When the hexagonal MoP (11$\bar{2}$0) surface (8.0 Å film) is calculated with SevenNet-l3i5 (machine-learned potential), the surface energy σ is 1.7 J m-2. We ran rev-vdW-DF2 on the ordered CdS$_{0.5}$Se$_{0.5}$ (11$\bar{2}$0) surface [R3m] (4.2 Å film) and found that its EA is 4.0 eV. We ran SevenNet-l3i5 (machine-learned potential) on AgCuNiSn intermetallic [Pmn2$_{1}$] (remark: without LO-TO splitting) and found that its ω$_{max}$(Γ) is 209 cm-1. When an atomically thin sheet of Bi1 Sb3 Se6 is calculated with LDA, the ionization potential is 5.5 eV. When the wurtzite LiCl (11$\bar{2}$0) surface (11.8 Å film) is calculated with r2SCAN+D4 (remark: doubtful: it includes the strain energy of another functional's geometry), the surface energy σ is 0.3 J m-2. When the (100) surface of InGa2PAs2 [Imm2] (8.1 Å film) is calculated with PBE+D3(BJ), the EA is 3.9 eV. We ran PBE on the ordered In$_{0.6}$Ga$_{0.4}$P$_{0.2}$As$_{0.8}$ (100) surface [Imm2] (6.3 Å film) and found that its surface energy σ is 0.5 J m-2. When a (001)-oriented slab of Pd (about 10 Å thick) is calculated with PBE, the a-axis length is 2.790 Å, the mean NN distance is 2.767 Å and the separation of the outermost nuclei along the surface normal is 7.788 Å.